Simulation summary

uncovered (111) face of copper, Hf atom (bonded to 4 Br, and to 3 Cu of the surface) of intact adsorbed HfBr4, adsorbed at a surface density of 1.14 × 10¹⁴ per cm² / PBEsol ΔSCF on r²SCAN+rVV10 geometries (remark: its lab check passed, but had no case like this; its calibration, in a metal, may not carry over; less sure for a transition metal in a compound) / core-level Hf 4f7/2 binding energy (from the Fermi level, calibrated to one measured line) 15.72 eV
Si₂₈B₆P₄O₇₅ model of BPSG with three B and two P for every 14 Si, one N2 molecule, energetically preferred site in one glass model, centered 3.05 Å from the nearest atom of the unperturbed network, closest approach N–O at 2.91 Å / r²SCAN+rVV10 (remark: not checked against measurements; the glass is a bond-switching model) / solution energy (from the free gas, negative if bound) -0.27 eV / zero-point correction to the solution energy 0.04 eV
P in place of an interfacial Al atom in the Al₃Sc(111)/Ti(0001) coincidence cell, A = 0.87 nm² per solute, coincidence lattice of 1:4 surface meshes, azimuthal rotation 0°, Ti strained by -1.6% and -1.6% / r2SCAN (remark: this method missed its lab check; an idealized interface, with no sites tried inside the Ti; a lower structure may exist; a lower, rearranged form isn't counted; the conductor would break within itself first) / Rice-Wang change in the work of separation per solute atom (negative if embrittling) (solute on the Al3Sc fracture surface) -0.24 eV / change in the work of separation per area (solute on the Al3Sc fracture surface) -0.04 J/m²
reaction HCl* → Cl* + H* on Ni/Si-terminated NiSi(111) precovered with 3.5 Cl per nm², slab cell with a surface area of 1.16 nm² / harmonic transition-state theory on RPBE//rev-vdW-DF2 (remark: the layer rearranges into a higher form than its reference, and a lower one may exist) / log10 of the backward rate constant in s⁻¹ (300 °C, per site at unit coverages) 3.7
free-standing (110) slab of polar orthorhombic (Pca21) Hf₀.₅Zr₀.₅O₂ with 8 cation layers, polar direction c, Hf/Zr/Hf/Zr plane sequence, each surface loses 1 O and gains as many NH per 37 Å² cell / one-shot HSE06 on r²SCAN+rVV10 orbitals and geometries (remark: not checked against measurements; sensitive to the arrangement of H) / change in ionisation energy from the bare film (from the bulk band edge, mean of both faces) -0.11 eV
gas-phase dissociative ionization e⁻ + Ta(OMe)2 → Ta(OMe) + OCH3⁺ (rearranged) + 2 e⁻ / ωB97M-V//ωB97X-D3(BJ) (remark: not checked against measurements; a ground state's spin is unsure) / thermochemical threshold energy at 0 K 12.60 eV
gas-phase dissociation InH2Ph⁻ → InHPh + H⁻ / ωB97M-V//ωB97X-D3(BJ) (remark: not checked against measurements) / dissociation energy at 0 K 2.96 eV
gas-phase reaction SiMe(OMe)3 + HF → SiMeF(OMe)2 + MeOH / PBE0-D3(BJ) (remark: not checked against measurements) / reaction enthalpy at 298 K -41.6 kJ/mol / reaction entropy at 298 K and 1 bar 22 J/(mol K)